{"compound": "N dangling bond (backed by two Si) with added H near the interface of nitrided SiO2 on Si0.75Ge0.25(110) strained to Si", "system": "0.2 Å into the Si0.75Ge0.25 from interface 2", "method": "r2SCAN", "remark": "one site in one model; the defect moves or rebonds away from this site; a lower structure may be missing; the same calculation in HSE06 missed its lab check", "binding energy (positive if bound) relative to interstitial H 5.3 Å into the amorphous SiO2 (Fermi level at the VBM of Si0.75Ge0.25) [eV]": 2.07, "binding energy (positive if bound) relative to interstitial H 5.3 Å into the amorphous SiO2 (Fermi level at mid-gap of Si0.75Ge0.25) [eV]": 2.48, "binding energy (positive if bound) relative to interstitial H 5.3 Å into the amorphous SiO2 (Fermi level at the CBM of Si0.75Ge0.25) [eV]": 2.21}